Ru1 Ta2 Te4 (P-1, #2) by r2SCAN+rVV10 (remark: metallic, and in good metals electrons carry most of the heat) → Pugh's ratio B/G 2.32, vl 2.85 km s⁻¹, transverse elastic wave velocity vt 1.49 km s⁻¹, average elastic wave velocity vm 1.67 km s⁻¹, Debye temperature TD 167 K, minimum lattice thermal conductivity κ_min 0.37 W/m·K
Bi2 Ca1 Sn1 (P4/mmm, #123) by r2SCAN+rVV10 (remark: metallic, and in good metals electrons carry most of the heat) → Pugh's ratio B/G 3.49, vl 2.83 km s⁻¹, transverse elastic wave velocity vt 1.29 km s⁻¹, average elastic wave velocity vm 1.45 km s⁻¹, Debye temperature TD 140 K, minimum lattice thermal conductivity κ_min 0.31 W/m·K
LaInGe2 (P42mc) by DFT (r2SCAN) (remark: metallic, and in good metals electrons carry most of the heat) → Pugh's ratio B/G 2.43, vl 3.71 km s⁻¹, transverse elastic wave velocity vt 1.91 km s⁻¹, average elastic wave velocity vm 2.14 km s⁻¹, Debye temperature TD 219 K, minimum lattice thermal conductivity κ_min 0.50 W/m·K
H3 K1 O6 Se2 (P21/c, #14) by r2SCAN+rVV10 → Pugh's ratio B/G 1.41, vl 3.67 km s⁻¹, transverse elastic wave velocity vt 2.22 km s⁻¹, average elastic wave velocity vm 2.45 km s⁻¹, Debye temperature TD 313 K, minimum lattice thermal conductivity κ_min 0.83 W/m·K